Task: estimate the DFT-HSE06 result for near-interface W_Zn plus H in an a-Al<sub>2</sub>O<sub>3</sub>/a-InGaZn<sub>4</sub>O<sub>7</sub> stack (distance from interface 1 into the amorphous Al<sub>2</sub>O<sub>3</sub>: 0.0 Å) (remark: one site in one model; the passivant doesn't stay bonded at the defect; its depth differs with its charge).
Answer: net spin moment (charge state +1) 0.00 μB

Q: What does DFT-HSE06 give for interstitial H near the Al<sub>2</sub>O<sub>3</sub>/InP(001) interface, the InP being In-terminated (1.7 Å into the InP from interface 2, the lower cation-terminated (001) face of InP against Al2O3, bonded to 1 P at charge +1, bonded to 1 P at charge -1) (remark: one site in one model; a metastable level; its depth differs with its charge; this method missed its lab check)?
A: The transition level above valence band of InP (0/-1) is 1.32 eV, the transition level below conduction band of InP (0/-1) is 0.00 eV, the transition level above valence band of amorphous Al2O3 (0/-1) is 2.62 eV and the transition level below conduction band of amorphous Al2O3 (0/-1) is 2.82 eV.